Calculated properties

Within DFT-HSE06, Cd2Zn2TeSe3 [C2] is found to have a calculated least direct gap of 1.70 eV, a calculated band gap with spin-orbit coupling of 1.53 eV, a density of 5.47 g/cm³ and an energy above competing phases of 27 meV/atom.
Within DFT-HSE06, RbYBr4 [C2/c] is found to have a calculated least direct gap of 5.21 eV.
Within DFT-HSE06, CdBe4Te5 [I-4m2] is found to have a calculated least direct gap of 2.50 eV and a calculated band gap with spin-orbit coupling of 2.23 eV.
BaMg2S3 [Immm] was studied in DFT-HSE06, where its calculated least direct gap equals 3.31 eV.